DFT results

r²SCAN+rVV10 predicts that a 6-atom Mo cluster on bare GaN(10-10) (lowest heaped or upright form) has a closest Mo···Mo contact within the cluster of 2.20 Å, a minimum distance to surface N atoms of 1.97 Å, a cluster net charge from Bader analysis of 1.73 e, a total Hirshfeld spin moment of the cluster of 0.1 μ_B and an E$_{adh}$, frozen free-cluster reference (positive = bound) of 10.36 eV.
PBEsol gives hydrogen interstitial solute in the (103)[010] symmetric tilt grain boundary of WSi$_2$ with the C11b structure (Γ = 1/1.00 atoms/nm²) (remark: not checked against measurements) a Rice-Wang ΔW$_{sep}$ per solute, most favorable free-surface site on either side of the fracture (< 0 embrittling) of -1.47 eV.
HSE06 predicts that an O vacancy in amorphous In-Ga-Zn oxide (In:Ga:Zn = 4:1:1) (mean over 4 sites with 4 In around the O site, Fermi level at the conduction band minimum, against ½O2) (remark: a learned potential made the glass; not checked against measurements) has a formation energy of the defect in the +2 charge state of 2.74 eV.
transition-state theory on ωB97M-V//PBE0-D3(BJ) predicts that the gas-phase reaction Ta(OMe)5 + H2S → Ta(OMe)4(SH) + MeOH (remark: not checked against measurements; the saddle lies below the separated products; the barrier from the reactants' complex may be much higher) has a log10 k$_{eff}$ (s⁻¹) per molecule at 100 Pa co-reactant pressure and 200 °C of 0.6, a log10 k$_{eff}$ (s⁻¹) per molecule at 100 Pa co-reactant pressure and 300 °C of 0.8 and a log10 k$_{eff}$ (s⁻¹) per molecule at 100 Pa co-reactant pressure and 400 °C of 1.0.